orthorhombic ordered In0.25Al0.75P0.75Sb0.25 [Amm2] (at the lattice parameters of GaAl3P3Sb) was studied in SOGGA (remark: without LO-TO splitting), where its top zone-centre optical mode equals 431 cm-1.
Within r2SCAN+SOC, tetragonal Al5GaSn [P4/mmm] is found to have an electronic density of states near the Fermi level (within about 0.2 eV) of 0.386 states/eV per atom.
Within DFT-PBEsol, rhombohedral ordered Cd0.8Hg0.2Se [R3m] is found to have an atomic volume of 28 Å3/atom.
monoclinic PtSSe [C2/m] ((100) plane strained biaxially by -1.2%) was studied in vdW-DF-cx, where its atomic volume equals 21 Å3/atom.